Relaxed structures from a DFT study of N on O's site near the interface of amorphous Al2O3 on amorphous In3GaZn2O8

They can include metastable forms and reference structures, such as a clean host or a free molecule. Learned potentials proposed many of the starting structures, and made any amorphous part.

A periodic cell (Al52Ga10In30NO157Zn20, charge +4, net moment 1 μB), relaxed in r2SCAN:
270
Lattice="11 0 0 0 11 0 0 0 26.1985" pbc="T T T"
O 0.382 10.087 0.214
O 7.566 9.489 0.264
In 8.265 3.549 0.409
In 2.565 3.735 0.628
O 5.541 7.144 0.59
Zn 3.647 0.348 0.815
Zn 7.005 0.266 0.849
O 9.265 5.215 0.968
Ga 5.728 5.259 1.034
In 3.495 7.459 1.112
In 9.441 9.166 1.062
O 6.009 3.213 1.164
O 1.365 7.751 1.174
O 3.853 5.213 1.42
In 0.125 6.055 1.395
Zn 0.058 2.469 1.617
O 9.195 2.268 1.731
O 3.288 9.673 1.746
O 3.29 2.054 1.943
Zn 1.355 9.759 1.963
O 1.056 4.009 2.284
O 5.83 0.142 2.43
O 9.464 7.535 2.361
O 0.843 0.84 2.574
Zn 8.469 5.796 2.647
O 8.832 10.585 2.551
O 6.552 5.625 2.71
In 5.325 2.148 2.775
O 3.998 7.242 3.193
Zn 4.032 5.146 3.397
Ga 10.296 0.17 3.495
Ga 2.312 1.577 3.489
Zn 8.843 2.786 3.526
O 0.563 6.545 3.615
O 0.206 9.496 3.6
In 4.268 9.485 3.577
O 7.157 1.991 3.964
O 9.42 4.559 3.978
Ga 10.195 7.78 4.061
In 7.219 10.735 4.107
O 4.627 3.497 4.222
O 6.134 8.963 4.217
O 3.462 0.359 4.3
In 0.595 4.468 4.312
Zn 2.317 7.129 4.251
In 6.31 6.901 4.434
O 10.069 1.579 4.647
O 2.599 5.296 4.828
O 1.707 2.578 4.942
O 8.484 7.163 4.911
O 2.919 8.719 5.202
Zn 1.166 9.532 5.304
O 8.798 10.265 5.525
In 6.227 2.89 5.602
O 6.777 5 5.596
O 10.8 8.168 5.866
O 6.234 0.521 5.981
In 8.878 5.106 5.971
Zn 4.202 0.486 6.062
In 3.082 3.852 6.14
O 5.144 6.988 6.199
O 0.02 4.839 6.331
In 9.03 1.153 6.406
Zn 1.065 1.56 6.527
O 4.426 2.349 6.65
O 8.097 3.046 6.724
In 8.765 8.466 6.655
O 1.34 10.661 6.817
Zn 0.313 6.611 7.007
In 3.817 8.227 7.079
Zn 5.791 5.517 7.197
O 9.284 6.575 7.556
O 4.189 10.284 7.717
O 10.565 1.561 7.816
O 2.003 2.835 7.79
O 1.735 7.771 7.868
O 7.128 8.846 7.886
O 4.094 4.698 7.976
In 6.303 10.809 7.997
Ga 0.986 9.493 8.151
O 8.125 0.743 8.312
In 3.894 2.6 8.707
In 7.546 2.92 8.748
O 6.771 4.973 8.829
O 10.209 9.338 8.789
O 5.725 1.692 9.035
In 0.379 3.075 9.119
Zn 8.585 5.785 9.135
O 4.333 7.7 9.124
In 9.699 0.323 9.492
O 9.516 4.071 9.493
In 6.492 8.096 9.688
In 4.665 5.463 9.848
Zn 2.279 7.549 9.819
O 1.804 9.72 9.83
In 3.838 10.265 9.883
O 5.923 10.074 10.174
Ga 10.129 8.201 10.339
O 3.035 1.239 10.391
O 8.479 7.346 10.396
O 1.778 3.865 10.533
O 0.459 6.964 10.5
O 10.923 1.512 10.586
O 7.77 2.252 10.725
O 4.57 3.525 10.711
Zn 5.891 2.047 11.048
Zn 1.279 0.246 11.092
O 5.99 6.545 11.07
O 3.087 6.296 11.184
Ga 3.018 2.817 11.431
In 9.037 3.569 11.516
O 10.258 9.55 11.604
N 8.531 0.005 11.715
In 1.191 5.476 11.771
O 3.812 9.403 11.87
Zn 7.757 6.738 12.213
Zn 5.747 10.26 12.231
In 4.549 7.408 12.306
O 10.757 4.01 12.406
O 8.913 0.639 12.6
O 5.533 1.085 12.649
O 7.923 4.859 12.696
O 6.3 8.508 12.78
O 1.638 0.179 13.011
O 2.98 2.9 13.263
Ga 10.084 9.011 13.346
In 2.556 9.362 13.53
O 8.759 7.761 13.594
O 0.734 8.37 13.868
O 0.986 5.571 13.964
O 3.47 7.463 13.997
Ga 1.884 1.625 14.059
Al 10.896 4.192 14.128
O 5.84 3.602 14.199
Ga 6.177 1.706 14.258
Al 7.587 4.191 14.307
O 7.99 2.36 14.425
Zn 4.035 4.058 14.497
In 7.127 8.667 14.644
O 0.612 2.74 14.749
O 6.646 10.719 14.794
O 9.723 10.077 14.898
Al 0.81 6.996 14.965
O 9.461 4.528 15.063
O 7.283 5.628 15.419
In 9.198 1.054 15.485
O 3.061 9.357 15.588
O 4.111 5.643 15.847
Al 3.695 7.573 15.82
O 1.957 0.988 15.854
O 10.276 7.225 15.884
Al 8.972 5.986 15.998
O 5.649 7.661 15.959
O 5.385 1.568 16.072
O 1.999 6.807 16.2
O 3.045 3.384 16.298
Al 9.87 8.943 16.315
Al 5.799 5.827 16.433
Al 6.289 0.099 16.485
Al 2.004 10.374 16.468
Al 1.208 2.548 16.567
O 8.152 8.484 16.594
Al 2.444 5.119 16.676
O 10.441 1.995 16.889
O 7.968 0.341 17.018
O 0.699 4.284 17.006
O 0.407 9.708 17.003
Al 4.613 2.814 17.09
O 5.757 4.165 17.315
Al 9.842 3.605 17.444
O 5.567 9.799 17.39
Al 6.617 8.252 17.515
O 8.948 5.169 17.578
O 3.807 7.822 17.818
O 8.121 2.888 17.89
O 6.671 6.413 17.98
O 2.784 10.519 18.086
Al 7.314 4.459 18.159
O 2.595 5.294 18.424
Al 4.172 9.432 18.382
Al 7.972 1.262 18.517
O 1.508 2.385 18.508
O 4.204 2.005 18.59
Al 0.763 9.621 18.775
Al 2.73 6.971 18.939
Al 2.639 1.107 19.062
Al 1.138 4.401 19.075
O 6.48 0.611 19.201
O 10.378 3.507 19.201
O 1.377 8.056 19.185
O 6.861 8.553 19.267
O 10.144 9.127 19.346
O 0.093 5.799 19.446
O 9.399 0.899 19.487
Al 10.957 1.812 19.505
O 0.924 0.194 19.582
Al 7.247 6.824 19.732
O 7.567 4.749 19.897
Al 9.481 5.069 19.983
O 8.959 6.831 20.05
Al 10.676 7.456 19.965
Al 5.139 1.536 20.101
O 4.536 9.39 20.146
Al 6.391 9.975 20.361
Al 9.476 10.366 20.384
O 3.468 6.789 20.526
O 3.402 0.89 20.625
O 1.904 4.26 20.823
O 5.96 6.383 20.872
O 5.995 2.827 21.016
O 7.973 10.22 21.145
O 0.565 1.921 21.207
Al 4.853 7.73 21.335
Al 6.172 4.634 21.352
O 5.62 0.346 21.452
Al 0.993 0.221 21.611
O 9.875 4.656 21.646
Al 2.976 5.482 21.599
O 2.066 9.82 21.572
Al 3.817 10.385 21.635
O 0.14 7.461 21.666
O 10.438 10.45 21.819
O 6.179 8.78 21.962
Al 1.423 3.116 22.101
O 4.397 4.577 22.175
Al 6.561 1.659 22.384
Al 1.699 8.177 22.415
Al 0.127 5.777 22.562
O 3.657 8.359 22.573
O 8.222 2.279 22.717
O 1.923 6.312 22.748
Al 7.528 9.571 22.732
O 7.218 4.864 22.84
O 2.813 2.472 23.023
Al 8.842 4.088 22.985
O 0.671 4.072 23.325
O 4.003 10.933 23.382
O 1.087 0.517 23.458
Al 4.189 3.449 23.532
O 8.957 8.874 23.515
Al 10.404 9.961 23.499
O 7.032 0.086 23.617
O 5.617 2.413 23.715
O 9.846 5.874 23.813
Al 2.716 0.949 23.947
O 0.759 8.84 23.881
O 5.017 6.459 23.971
Al 6.55 5.768 24.235
Al 4.157 7.92 24.216
Al 8.61 1.545 24.312
Al 5.434 10.808 24.43
Al 9.24 7.351 24.474
O 9.871 0.325 24.598
O 9.37 3.36 24.612
O 5.407 9.089 24.828
O 7.547 7.098 24.888
Al 0.086 3.888 24.965
O 4.021 3.403 25.311
O 2.821 8.034 25.337
Al 0.572 0.635 25.378
O 2.378 0.664 25.61
Al 5.707 2.605 25.607
O 6.565 4.595 25.561
Al 1.039 8.422 25.642
O 7.49 1.799 25.68
O 10.284 7.786 25.814
O 5.21 0.789 25.883
O 0.485 2.368 25.868
Al 6.553 8.212 25.864
O 1.043 4.987 25.96

A periodic cell (Al52Ga10In30NO157Zn20, charge +2, net moment 1 μB), relaxed in r2SCAN:
270
Lattice="11 0 0 0 11 0 0 0 26.1985" pbc="T T T"
O 7.571 9.489 0.249
O 0.371 10.085 0.196
In 8.261 3.53 0.434
In 2.584 3.743 0.648
O 5.544 7.159 0.598
Zn 7 0.261 0.84
Zn 3.638 0.352 0.793
O 9.268 5.199 0.968
Ga 5.748 5.276 1.049
In 3.478 7.453 1.093
O 1.339 7.746 1.138
In 9.43 9.123 1.085
O 6.022 3.2 1.166
O 3.878 5.212 1.425
In 0.136 6.029 1.397
Zn 0.065 2.424 1.616
O 9.199 2.241 1.738
O 3.299 9.674 1.722
O 3.321 2.041 1.93
Zn 1.367 9.742 1.947
O 1.062 3.984 2.244
O 5.869 0.116 2.43
O 9.483 7.493 2.384
O 0.88 0.812 2.572
O 8.873 10.533 2.579
O 6.576 5.637 2.728
Zn 8.509 5.728 2.688
In 5.359 2.123 2.795
O 3.968 7.259 3.149
Zn 4.138 5.184 3.426
Ga 10.345 0.114 3.518
Ga 2.367 1.534 3.483
In 4.323 9.453 3.546
Zn 8.89 2.704 3.574
O 0.613 6.51 3.576
O 0.264 9.454 3.604
O 7.176 1.939 3.97
O 9.471 4.496 3.985
Ga 10.239 7.731 4.089
O 4.718 3.514 4.219
O 6.195 8.921 4.175
In 7.282 10.699 4.162
O 3.554 0.347 4.287
In 0.67 4.445 4.288
Zn 2.348 7.122 4.277
In 6.467 6.888 4.518
O 10.056 1.485 4.666
O 2.67 5.287 4.821
O 1.78 2.579 4.892
O 8.584 7.122 4.981
O 3.006 8.714 5.207
Zn 1.237 9.498 5.316
In 6.293 2.843 5.635
O 6.893 4.952 5.633
O 8.839 10.169 5.604
O 10.913 8.089 5.848
O 6.31 0.453 6.025
In 8.986 4.999 6.021
Zn 4.277 0.429 6.08
In 3.132 3.859 6.171
O 5.201 6.915 6.193
O 0.129 4.824 6.286
In 9.148 1.006 6.546
Zn 1.155 1.595 6.498
O 4.473 2.312 6.613
O 8.117 2.908 6.765
In 8.931 8.405 6.818
O 1.343 10.665 6.804
Zn 0.42 6.558 7.036
In 3.91 8.187 7.094
Zn 5.892 5.47 7.23
O 10.637 1.865 7.586
O 9.372 6.422 7.608
O 4.29 10.239 7.732
O 2.099 2.833 7.804
O 1.854 7.735 7.82
O 7.168 8.755 7.921
O 4.188 4.672 7.976
In 6.433 10.759 8.038
Ga 0.99 9.457 8.114
O 8.322 0.581 8.524
O 10.246 9.048 8.573
In 3.979 2.558 8.685
In 7.696 2.849 8.817
O 6.828 4.901 8.88
O 5.841 1.676 9.005
O 4.432 7.63 9.144
In 0.381 2.913 9.161
Zn 8.663 5.663 9.219
O 9.488 3.929 9.659
Zn 2.34 7.481 9.777
In 6.55 8.063 9.759
O 1.863 9.633 9.763
In 4.758 5.417 9.878
In 3.871 10.258 9.883
Ga 10.22 8.072 10.176
O 5.996 10.067 10.226
O 3.102 1.208 10.29
In 9.075 0.245 10.419
O 0.524 6.805 10.365
O 8.541 7.277 10.404
O 10.822 1.383 10.534
O 1.742 3.765 10.555
O 4.579 3.477 10.702
O 7.784 2.07 10.825
Zn 5.871 1.991 11.027
Zn 1.033 10.972 11.023
O 3.131 6.236 11.179
O 6.05 6.508 11.156
Ga 3.015 2.719 11.39
O 10.486 9.458 11.354
In 9.117 3.27 11.727
In 1.21 5.415 11.748
O 3.79 9.393 11.85
Zn 7.878 6.639 12.222
In 4.545 7.404 12.315
Zn 5.692 10.29 12.322
O 10.756 4.058 12.498
N 9.004 0.025 12.575
O 5.418 1.122 12.659
O 7.996 4.762 12.768
O 6.229 8.548 12.827
O 1.596 0.2 12.917
O 9.386 1.175 13.127
O 2.916 2.877 13.213
Ga 9.946 9.316 13.21
O 8.772 7.867 13.476
In 2.483 9.381 13.478
O 0.954 5.682 13.948
O 0.607 8.542 13.865
Ga 1.771 1.633 13.99
O 3.382 7.479 13.96
O 5.64 3.688 14.123
Al 10.89 4.297 14.212
Ga 6.039 1.769 14.263
Al 7.352 4.208 14.304
Zn 3.844 4.093 14.463
In 7.199 8.74 14.612
O 7.749 2.493 14.653
O 0.671 2.858 14.765
O 6.547 10.741 14.76
Al 0.752 7.127 14.912
O 9.602 10.058 15.01
In 9.156 1.095 15.362
O 9.58 4.513 15.366
O 7.266 5.621 15.441
O 3.045 9.398 15.546
O 1.892 1.002 15.799
O 4.044 5.694 15.834
Al 3.648 7.616 15.774
O 10.244 7.244 15.89
O 5.611 7.682 15.931
O 5.274 1.584 16.057
Al 8.93 6.044 16.087
O 1.939 6.884 16.172
O 3.002 3.431 16.291
Al 9.839 8.944 16.336
Al 6.237 0.137 16.444
Al 5.735 5.864 16.417
Al 1.972 10.398 16.426
Al 1.179 2.575 16.54
O 8.12 8.399 16.609
Al 2.389 5.19 16.656
O 10.397 2.038 16.822
O 7.912 0.388 16.957
O 0.71 4.333 17.032
O 0.404 9.706 16.995
Al 4.554 2.857 17.067
Al 9.79 3.688 17.274
O 5.7 4.198 17.289
O 5.539 9.837 17.376
Al 6.552 8.268 17.484
O 8.896 5.254 17.691
O 8.074 2.946 17.847
O 3.768 7.871 17.801
O 6.584 6.434 17.983
O 2.763 10.571 18.051
Al 7.25 4.488 18.154
Al 7.948 1.31 18.441
O 2.57 5.349 18.406
Al 4.136 9.478 18.352
O 1.475 2.388 18.465
O 4.173 2.054 18.582
Al 0.732 9.65 18.751
Al 2.694 7.019 18.917
Al 2.612 1.141 19.034
Al 1.084 4.449 19.004
O 10.344 3.55 19.117
O 6.465 0.663 19.182
O 1.35 8.102 19.201
O 6.809 8.582 19.245
O 10.103 9.159 19.312
O 9.366 0.937 19.436
Al 10.918 1.863 19.441
O 0.066 5.853 19.423
O 0.891 0.215 19.567
Al 7.2 6.854 19.716
O 7.491 4.782 19.895
Al 9.439 5.096 19.881
O 8.913 6.866 20.033
Al 10.628 7.494 19.95
Al 5.121 1.585 20.075
O 4.497 9.436 20.124
Al 6.364 10.022 20.319
Al 9.447 10.414 20.342
O 3.441 6.824 20.5
O 3.365 0.939 20.607
O 1.874 4.285 20.78
O 5.929 6.43 20.884
O 5.963 2.861 21.016
O 7.946 10.249 21.11
O 0.528 1.954 21.162
Al 6.15 4.672 21.338
Al 4.814 7.779 21.3
O 5.587 0.385 21.422
Al 0.968 0.251 21.565
O 9.834 4.688 21.574
Al 2.944 5.505 21.556
O 2.056 9.852 21.564
Al 3.799 10.448 21.601
O 0.098 7.507 21.65
O 10.412 10.477 21.782
O 6.134 8.828 21.941
Al 1.393 3.144 22.06
O 4.364 4.613 22.159
Al 6.539 1.689 22.373
Al 1.676 8.2 22.391
Al 0.08 5.798 22.499
O 3.625 8.342 22.57
O 8.204 2.309 22.7
O 1.874 6.323 22.701
Al 7.497 9.601 22.695
O 7.19 4.886 22.836
O 2.784 2.515 23.01
Al 8.837 4.144 22.959
O 0.614 4.083 23.286
O 1.069 0.549 23.42
O 3.983 10.959 23.358
Al 4.168 3.485 23.524
O 8.925 8.896 23.477
Al 10.375 9.978 23.46
O 6.991 0.102 23.582
O 5.599 2.446 23.705
O 9.786 5.897 23.743
Al 2.693 0.98 23.918
O 0.734 8.865 23.858
O 4.981 6.439 24.023
Al 6.529 5.771 24.244
Al 4.134 7.916 24.206
Al 8.624 1.598 24.294
Al 9.208 7.373 24.435
Al 5.409 10.814 24.409
O 9.855 0.339 24.561
O 9.358 3.387 24.594
O 5.382 9.096 24.817
Al 0.089 3.869 24.948
O 7.522 7.116 24.866
O 4.011 3.411 25.306
O 2.795 8.039 25.319
Al 0.557 0.624 25.353
O 2.366 0.667 25.579
Al 5.702 2.616 25.601
O 6.568 4.603 25.572
Al 1.01 8.43 25.621
O 7.489 1.804 25.658
O 0.451 2.348 25.849
O 10.253 7.793 25.778
O 5.205 0.796 25.863
O 1.047 4.972 25.935
Al 6.537 8.226 25.855

A periodic cell (Al52Ga10In30NO157Zn20, charge +3), relaxed in r2SCAN:
270
Lattice="11 0 0 0 11 0 0 0 26.1985" pbc="T T T"
O 0.371 10.083 0.207
O 7.567 9.492 0.252
In 8.257 3.548 0.428
In 2.576 3.763 0.641
O 5.54 7.154 0.587
Zn 3.637 0.364 0.806
Zn 7.009 0.266 0.855
O 9.25 5.223 0.977
Ga 5.739 5.276 1.052
In 3.487 7.466 1.108
In 9.431 9.145 1.076
O 6.013 3.221 1.167
O 1.351 7.75 1.158
O 3.865 5.23 1.428
In 0.119 6.05 1.407
Zn 0.068 2.467 1.617
O 9.206 2.268 1.731
O 3.291 9.684 1.732
O 3.305 2.07 1.924
Zn 1.361 9.748 1.959
O 1.056 4.022 2.267
O 5.849 0.135 2.433
O 9.466 7.525 2.386
O 8.846 10.573 2.549
O 0.872 0.84 2.557
O 6.548 5.659 2.739
Zn 8.474 5.778 2.68
In 5.336 2.144 2.786
O 3.979 7.275 3.176
Zn 4.107 5.199 3.422
Ga 10.323 0.16 3.477
Ga 2.34 1.583 3.475
Zn 8.875 2.768 3.547
O 0.586 6.553 3.607
O 0.23 9.492 3.601
In 4.301 9.495 3.557
O 7.169 1.991 3.941
O 9.445 4.552 3.988
Ga 10.207 7.776 4.091
In 7.258 10.739 4.138
O 4.687 3.532 4.21
O 6.16 8.967 4.216
O 3.53 0.397 4.274
In 0.641 4.484 4.305
Zn 2.331 7.154 4.27
In 6.396 6.926 4.52
O 10.063 1.543 4.624
O 2.649 5.322 4.839
O 1.762 2.614 4.905
O 8.537 7.17 4.975
O 2.953 8.761 5.193
Zn 1.186 9.547 5.323
In 6.282 2.908 5.597
O 6.836 5.023 5.646
O 8.817 10.228 5.57
O 10.852 8.158 5.868
Zn 4.26 0.522 6.045
O 6.288 0.528 5.981
In 8.944 5.083 6.006
In 3.113 3.893 6.177
O 5.155 6.987 6.243
O 0.087 4.873 6.304
In 9.136 1.087 6.47
Zn 1.13 1.616 6.492
O 4.482 2.39 6.629
O 8.118 2.991 6.71
In 8.876 8.475 6.786
O 1.299 10.695 6.824
Zn 0.386 6.614 7.023
In 3.846 8.284 7.082
Zn 5.833 5.518 7.244
O 10.615 1.874 7.599
O 9.342 6.524 7.604
O 4.255 10.346 7.689
O 2.094 2.842 7.804
O 1.776 7.802 7.835
O 7.13 8.813 7.902
O 4.147 4.718 8.03
In 6.391 10.814 7.979
Ga 0.933 9.527 8.161
O 8.277 0.645 8.4
In 3.956 2.551 8.699
O 10.17 9.23 8.715
In 7.684 2.878 8.751
O 6.816 4.917 8.872
O 5.835 1.709 8.983
In 0.391 2.96 9.139
Zn 8.621 5.744 9.185
O 4.324 7.918 9.188
O 9.497 4.008 9.566
In 6.522 8.135 9.74
Zn 2.319 7.514 9.768
O 1.827 9.677 9.797
In 4.77 5.348 9.92
In 3.882 10.173 9.852
In 9.185 0.23 10.188
Ga 10.198 8.135 10.249
O 6.013 10.136 10.232
O 3.087 1.17 10.344
O 0.511 6.878 10.431
O 8.515 7.336 10.414
O 10.861 1.391 10.499
O 1.794 3.757 10.55
O 7.862 2.051 10.744
O 4.621 3.424 10.733
Zn 1.218 0.143 11.013
Zn 5.94 1.912 10.987
O 3.14 6.232 11.141
O 6.011 6.554 11.075
Ga 3.053 2.706 11.424
O 10.464 9.503 11.49
In 9.061 3.427 11.582
In 1.229 5.41 11.726
O 3.802 9.412 11.882
Zn 7.807 6.681 12.201
In 4.526 7.414 12.289
Zn 5.691 10.269 12.321
O 10.771 3.995 12.405
N 8.926 10.935 12.427
O 5.49 1.112 12.652
O 7.907 4.788 12.661
O 6.264 8.507 12.783
O 1.609 0.201 12.958
O 9.321 0.962 12.959
O 2.967 2.876 13.253
Ga 9.975 9.144 13.272
O 8.753 7.775 13.544
In 2.48 9.362 13.493
O 0.975 5.604 13.924
O 0.643 8.436 13.857
Ga 1.835 1.625 14.033
O 3.408 7.458 13.964
Al 10.889 4.227 14.119
O 5.769 3.666 14.189
Ga 6.102 1.773 14.251
Al 7.537 4.207 14.297
O 7.885 2.406 14.5
Zn 3.957 4.085 14.473
In 7.138 8.656 14.626
O 0.621 2.788 14.749
O 6.599 10.694 14.75
Al 0.772 7.037 14.913
O 9.442 4.548 15.04
O 9.692 10.043 14.96
In 9.178 1.039 15.406
O 7.258 5.648 15.4
O 3.033 9.364 15.555
O 1.906 0.985 15.834
O 4.068 5.659 15.838
Al 3.654 7.582 15.785
O 10.257 7.207 15.88
O 5.615 7.663 15.943
O 5.325 1.563 16.043
Al 8.948 5.989 15.99
O 1.954 6.824 16.168
O 3.007 3.397 16.293
Al 9.857 8.915 16.32
Al 6.254 0.095 16.43
Al 5.763 5.833 16.409
Al 1.975 10.371 16.448
Al 1.171 2.553 16.547
O 8.131 8.443 16.597
Al 2.4 5.14 16.659
O 10.397 2.003 16.846
O 7.923 0.359 16.969
O 0.667 4.29 17.017
O 0.4 9.685 17.009
Al 4.576 2.822 17.066
O 5.727 4.167 17.287
Al 9.796 3.593 17.43
O 5.548 9.809 17.374
Al 6.583 8.251 17.495
O 8.91 5.164 17.566
O 3.773 7.836 17.803
O 8.083 2.89 17.899
O 6.628 6.408 17.972
Al 7.275 4.461 18.147
O 2.768 10.532 18.066
O 2.561 5.309 18.408
Al 4.152 9.443 18.363
Al 7.946 1.25 18.479
O 1.476 2.376 18.491
O 4.186 2.015 18.577
Al 0.743 9.617 18.77
Al 2.709 6.981 18.927
Al 2.622 1.113 19.043
Al 1.101 4.408 19.044
O 6.464 0.609 19.198
O 10.347 3.503 19.188
O 1.355 8.056 19.196
O 6.83 8.553 19.252
O 10.12 9.124 19.339
O 0.058 5.801 19.436
O 9.378 0.891 19.455
Al 10.933 1.811 19.491
O 0.905 0.19 19.579
Al 7.217 6.825 19.717
O 7.534 4.755 19.887
Al 9.449 5.067 19.969
O 8.929 6.833 20.041
Al 10.647 7.456 19.959
Al 5.125 1.544 20.087
O 4.512 9.399 20.133
Al 6.371 9.982 20.344
Al 9.455 10.369 20.369
O 3.452 6.79 20.512
O 3.381 0.901 20.61
O 1.881 4.262 20.804
O 5.939 6.389 20.87
O 5.977 2.831 21.012
O 7.952 10.222 21.132
O 0.542 1.923 21.195
Al 6.153 4.64 21.347
Al 4.831 7.738 21.321
O 5.596 0.353 21.442
Al 0.976 0.221 21.593
O 9.851 4.658 21.633
Al 2.954 5.482 21.58
O 2.054 9.823 21.566
Al 3.804 10.401 21.62
O 0.116 7.465 21.66
O 10.418 10.453 21.804
O 6.155 8.788 21.951
Al 1.403 3.12 22.087
O 4.374 4.581 22.166
Al 6.545 1.662 22.382
Al 1.682 8.179 22.406
Al 0.103 5.779 22.547
O 3.637 8.349 22.567
O 8.206 2.29 22.717
O 1.9 6.31 22.73
Al 7.506 9.578 22.72
O 7.197 4.87 22.837
O 2.793 2.48 23.018
Al 8.828 4.107 22.987
O 0.647 4.073 23.313
O 1.07 0.516 23.443
O 3.986 10.937 23.372
Al 4.172 3.455 23.529
O 8.939 8.884 23.502
Al 10.388 9.97 23.488
O 7.006 0.09 23.602
O 5.602 2.422 23.711
O 9.814 5.882 23.79
Al 2.696 0.951 23.934
O 0.739 8.841 23.871
O 4.997 6.455 23.976
Al 6.533 5.771 24.237
Al 4.143 7.921 24.21
Al 8.611 1.569 24.314
Al 5.416 10.815 24.425
Al 9.222 7.361 24.461
O 9.858 0.332 24.587
O 9.361 3.371 24.61
O 5.392 9.095 24.82
O 7.529 7.108 24.873
Al 0.085 3.878 24.963
O 4.013 3.414 25.308
O 2.806 8.037 25.328
Al 0.559 0.629 25.377
O 2.365 0.659 25.596
Al 5.7 2.617 25.608
O 6.562 4.603 25.565
Al 1.022 8.423 25.635
O 7.484 1.805 25.676
O 10.265 7.787 25.803
O 5.202 0.799 25.875
O 0.469 2.36 25.858
Al 6.544 8.222 25.858
O 1.034 4.986 25.951
